CrB, (001) film, about 7 Å thick / DFT-LDA (remark: doubtful) / density of states within about 0.2 eV of the Fermi level: 1.042 states/eV per atom
rock-salt TaC [Fm-3m], (001) surface, 4.5 Å film / DFT (PBE) / density of states within about 0.2 eV of the Fermi level: 0.367 states/eV per atom
(100) copper diselenide surface [#58], 12.7 Å film / DFT (PBEsol) / density of states within about 0.2 eV of the Fermi level: 0.514 states/eV per atom
(010) Nb2AsP surface [#44], 6.8 Å film / optB88-vdW / density of states within about 0.2 eV of the Fermi level: 0.574 states/eV per atom
tantalum niobium carbide (TaNbC) [#156], (11-20) facet, 4.7 Å film / DFT (PBE) / density of states within about 0.2 eV of the Fermi level: 0.834 states/eV per atom
(11-20) CrMo3C2N2 surface [#187], 4.2 Å film / DFT (r2SCAN) (remark: doubtful) / density of states within about 0.2 eV of the Fermi level: 0.637 states/eV per atom
gold indium antimonide (Au2InSb) [#11] / PBE+D3(BJ) (remark: doubtful) / density of states within about 0.2 eV of the Fermi level: 0.397 states/eV per atom
Ti-Pt compound TiPt, (100) film, about 9 Å thick, with Au for the outermost Pt / DFT (PBEsol) / density of states within about 0.2 eV of the Fermi level: 1.248 states/eV per atom
(001) epsilon-AuSn2 surface, 17.7 Å film / DFT (PBEsol) / density of states within about 0.2 eV of the Fermi level: 0.474 states/eV per atom
W-Mo compound WMo2, (010) film, about 9 Å thick ({110} on the underlying cubic axes), with Re for the outermost Mo / vdW-DF / density of states within about 0.2 eV of the Fermi level: 0.977 states/eV per atom
TiMoC [P3m1] / RPBE / density of states within about 0.2 eV of the Fermi level: 0.610 states/eV per atom / mean Fermi velocity: 1.966 10⁵ m/s
(010) W2GeSi3 surface [#38], 6.9 Å film / DFT-LDA / density of states within about 0.2 eV of the Fermi level: 0.666 states/eV per atom
Si2SnGe [#123] / DFT (r2SCAN) (remark: doubtful) / density of states within about 0.2 eV of the Fermi level: 0.489 states/eV per atom / mean Fermi velocity: 10.98 10⁵ m/s
NbRuCoAl [P4mm], (110) surface, 6.5 Å film / DFT (PBE) (remark: doubtful) / density of states within about 0.2 eV of the Fermi level: 0.539 states/eV per atom
SnSi2 [Imma] / DFT-LDA (remark: doubtful) / density of states within about 0.2 eV of the Fermi level: 0.134 states/eV per atom
vanadium niobium oxide (VNbO4) [#119], (100) facet, 5.8 Å film / LDA+U / density of states within about 0.2 eV of the Fermi level: 0.165 states/eV per atom / spin polarisation near the Fermi level: 23.50 % / largest spin moment on one atom: 1.655 μB